a 2-atom Zn cluster on α-cristobalite SiO2(101) with 2.4 OSiMe3 and 2.4 OH per nm², lowest form found, unreacted with the surface by rev-vdW-DF2 (remark: the same calculation in r2SCAN+rVV10 missed its lab check; may include a change of the surface itself; an atom lies within the surface; a cluster changed between flat and heaped in this method; the flat form isn't level) → E_f/atom, referenced to the bulk metal 0.97 eV, cohesive energy per atom of the adsorbed cluster, including its bonding to the surface, vs. free atoms (positive = bound) 0.14 eV
α-MoO₃(010)-supported Co_4 cluster (bare support), lowest form found, unreacted with the surface by rev-vdW-DF2 (remark: the same calculation in r2SCAN+rVV10 missed its lab check; may include a change of the surface itself; an atom lies within the surface; the flat form isn't level) → E_f/atom, referenced to the bulk metal 1.16 eV, cohesive energy per atom of the adsorbed cluster, including its bonding to the surface, vs. free atoms (positive = bound) 4.01 eV, fragmentation energy into adsorbed clusters of 2 and 2 atoms -0.06 eV
a 5-atom Rh cluster on θ-TaN(0001), with a full layer of NH in the places of the next N, lowest form found, unreacted with the surface by RPBE (remark: the same calculation in r2SCAN+rVV10 missed its lab check; rests on an intact structure that is metastable against reacting with the surface; an idealized termination) → E_f/atom, referenced to the bulk metal 2.25 eV, cohesive energy per atom of the adsorbed cluster, including its bonding to the surface, vs. free atoms (positive = bound) 2.74 eV
a 3-atom Nb cluster on bare GaN(10-10), lowest form found, unreacted with the surface by rev-vdW-DF2 (remark: the same calculation in r2SCAN+rVV10 missed its lab check; the flat form isn't level) → E_f/atom, referenced to the bulk metal 1.64 eV
3-atom Co cluster on bare Si₀.₅Ge₀.₅(100), with buckled dimers (p(2×2)), lowest form found, including any reaction with the surface by r²SCAN+rVV10 (remark: this method missed its lab check; an atom lies within the surface; it reacts with the surface, and a lower structure may well be missing; the reference is hcp Co, though this method puts fcc lower) → E_f/atom, referenced to the bulk metal 0.74 eV